Calculated properties

Within r²SCAN, a pair made of a Zr atom occupying an Al lattice site and a C atom occupying an O lattice site in α-aluminium oxide (space group R-3c) (minimum-energy configuration at every charge state) (remark: not checked against measurements) is found to have a lowest eigenvalue of the elastic dipole tensor in charge state -1, with the Fermi level at the VBM (positive for lattice expansion) of 18.1 eV, an intermediate principal double-force moment of the defect (elastic dipole, positive = expansive), charge -1, Fermi level at the top of the valence band of 32.2 eV and a maximum principal elastic dipole, charge -1, EF − E_VBM = 0 (positive for expansion) of 35.1 eV.

Ga on Si's site next to a vacancy of Si in diamond cubic Si (space group Fd-3m) (in its lowest form at each charge) was studied in HSE06, where its lowest eigenvalue of the elastic dipole tensor in charge state +1, with the Fermi level at the VBM (positive for lattice expansion) equals -2.4 eV, its intermediate principal double-force moment of the defect (elastic dipole, positive = expansive), charge +1, Fermi level at the top of the valence band equals -2.4 eV and its maximum principal elastic dipole, charge +1, EF − E_VBM = 0 (positive for expansion) equals -1.5 eV.

Within DD-r2SCAN, F on O's site next to Zr on Si's site in alpha-quartz SiO2 (space group P3221) (in its lowest form at each charge) (remark: not checked against measurements) is found to have a lowest eigenvalue of the elastic dipole tensor in charge state -1, with the Fermi level at the VBM (positive for lattice expansion) of 1.9 eV, an intermediate principal double-force moment of the defect (elastic dipole, positive = expansive), charge -1, Fermi level at the top of the valence band of 5.4 eV and a maximum principal elastic dipole, charge -1, EF − E_VBM = 0 (positive for expansion) of 14.6 eV.

Within HSEsol, a pair made of a S atom occupying a C lattice site and a Be atom occupying a Si lattice site in 4H-carborundum (minimum-energy configuration at every charge state) (remark: not checked against measurements) is found to have a lowest eigenvalue of the elastic dipole tensor in charge state +1, with the Fermi level at the VBM (positive for lattice expansion) of 7.5 eV, an intermediate principal double-force moment of the defect (elastic dipole, positive = expansive), charge +1, Fermi level at the top of the valence band of 9.7 eV and a maximum principal elastic dipole, charge +1, EF − E_VBM = 0 (positive for expansion) of 13.2 eV.

Within r²SCAN, Y on Hf's site next to interstitial H in HfZrO4 (space group Pc) (an ordered alloy, in its lowest form at each charge) (remark: not checked against measurements) is found to have a lowest eigenvalue of the elastic dipole tensor in charge state -2, with the Fermi level at the VBM (positive for lattice expansion) of 5.2 eV, an intermediate principal double-force moment of the defect (elastic dipole, positive = expansive), charge -2, Fermi level at the top of the valence band of 11.7 eV and a maximum principal elastic dipole, charge -2, EF − E_VBM = 0 (positive for expansion) of 23.3 eV.

Within DD-r2SCAN, a pair made of a Li interstitial defect and a Mn atom occupying a Ga lattice site in gallium(III) nitride (GaN) (minimum-energy configuration at every charge state) (remark: the pair may not be bound; not checked against measurements) is found to have a lowest eigenvalue of the elastic dipole tensor in charge state +2, with the Fermi level at the VBM (positive for lattice expansion) of 0.6 eV, an intermediate principal double-force moment of the defect (elastic dipole, positive = expansive), charge +2, Fermi level at the top of the valence band of 7.8 eV and a maximum principal elastic dipole, charge +2, EF − E_VBM = 0 (positive for expansion) of 12.9 eV.

A Br interstitial defect in zinc(II) oxide (ZnO) (in the energetically most favorable arrangement on its migration route) was studied in r²SCAN (remark: a rival form or path lies close; not checked against measurements), where its lowest eigenvalue of the elastic dipole tensor in charge state -1, with the Fermi level at the VBM (positive for lattice expansion) equals 20.6 eV, its intermediate principal double-force moment of the defect (elastic dipole, positive = expansive), charge -1, Fermi level at the top of the valence band equals 21.0 eV and its maximum principal elastic dipole, charge -1, EF − E_VBM = 0 (positive for expansion) equals 24.4 eV.

Within DD-r2SCAN, a pair made of a Sr atom occupying a Hf lattice site and a F atom occupying an O lattice site in ferroelectric orthorhombic hafnium dioxide (minimum-energy configuration at every charge state) (remark: not checked against measurements) is found to have a lowest eigenvalue of the elastic dipole tensor in charge state -1, with the Fermi level at the VBM (positive for lattice expansion) of 15.2 eV, an intermediate principal double-force moment of the defect (elastic dipole, positive = expansive), charge -1, Fermi level at the top of the valence band of 17.6 eV and a maximum principal elastic dipole, charge -1, EF − E_VBM = 0 (positive for expansion) of 25.0 eV.

Within DD-r2SCAN, a pair made of a Zn atom occupying an Al lattice site and a Be atom occupying an Al lattice site in aluminium nitride (AlN) (minimum-energy configuration at every charge state) (remark: the pair may not be bound; not checked against measurements) is found to have a lowest eigenvalue of the elastic dipole tensor in charge state -2, with the Fermi level at the VBM (positive for lattice expansion) of -10.6 eV, an intermediate principal double-force moment of the defect (elastic dipole, positive = expansive), charge -2, Fermi level at the top of the valence band of 8.1 eV and a maximum principal elastic dipole, charge -2, EF − E_VBM = 0 (positive for expansion) of 8.4 eV.

Within HSE06, a Ca interstitial defect in rutile stannic oxide (space group P4_2/mnm) (in the energetically most favorable arrangement on its migration route) (remark: not checked against measurements) is found to have a lowest eigenvalue of the elastic dipole tensor in charge state +2, with the Fermi level at the VBM (positive for lattice expansion) of 10.6 eV, an intermediate principal double-force moment of the defect (elastic dipole, positive = expansive), charge +2, Fermi level at the top of the valence band of 20.0 eV and a maximum principal elastic dipole, charge +2, EF − E_VBM = 0 (positive for expansion) of 27.5 eV.

Within r²SCAN, a pair made of a F atom occupying an O lattice site and a Ca atom occupying a Zr lattice site in baddeleyite (zirconium oxide) (minimum-energy configuration at every charge state) (remark: not checked against measurements) is found to have a lowest eigenvalue of the elastic dipole tensor in charge state -1, with the Fermi level at the VBM (positive for lattice expansion) of 5.7 eV, an intermediate principal double-force moment of the defect (elastic dipole, positive = expansive), charge -1, Fermi level at the top of the valence band of 7.3 eV and a maximum principal elastic dipole, charge -1, EF − E_VBM = 0 (positive for expansion) of 13.4 eV.

Within r²SCAN, a pair made of a S atom occupying a N lattice site and an O atom occupying a N lattice site in boron nitride (BN) (space group F-43m) (minimum-energy configuration at every charge state) (remark: the pair may not be bound; not checked against measurements) is found to have a lowest eigenvalue of the elastic dipole tensor in charge state +2, with the Fermi level at the VBM (positive for lattice expansion) of 23.7 eV, an intermediate principal double-force moment of the defect (elastic dipole, positive = expansive), charge +2, Fermi level at the top of the valence band of 26.1 eV and a maximum principal elastic dipole, charge +2, EF − E_VBM = 0 (positive for expansion) of 26.6 eV.